crystal & case & functional & remark & minimum C-Ru distance between adsorbate C and surface Ru [Å] & minimum W-Ru distance between adsorbate W and surface Ru [Å] & minimum N-Ru distance between adsorbate N and surface Ru [Å] & minimum H-Ru distance between adsorbate H and surface Ru [Å] & largest change in W-N bond length on adsorption [Å] & largest change in C-N bond length on adsorption [Å] \\
\hline
W(NtBu)2(NMe2)2 adsorbed on bare Ru(0001) & coverage 0.63 per nm², intact & r2SCAN+rVV10 & partly dissociated, with a bond stretched by over 18%; at best metastable, as a reacted form is lower in r2SCAN+rVV10 & 2.59 & 2.35 & 2.06 & 1.93 & 0.400 & 0.066 \\